{"compound": "In5P2As3", "space_group": "I-4m2", "system": "(100) surface, 8.5 Å film", "method": "HISS", "valence band maximum below the vacuum level [eV]": 5.6}
{"compound": "Hf4 N8 Sn1 Zr1", "space_group": "#38", "method": "HSE06 hybrid DFT", "formation energy per atom [eV per atom]": -1.4}
{"compound": "Au3 Yb7", "space_group": "#186", "system": "La_Yb defect (site 1 of 3), on 1 of 28 sublattice sites", "method": "BEEF-vdW", "electronic density of states near the Fermi level (within about 0.4 eV) [states/eV per atom]": 0.631}
{"compound": "Tl2PbHfS4", "space_group": "C2/c", "system": "neutral Pb-on-Tl antisite, 32-atom cell", "method": "r2SCAN meta-GGA", "mean outward relaxation of the nearest neighbours around the defect [Å]": -0.040, "largest displacement of a host atom [Å]": 0.142}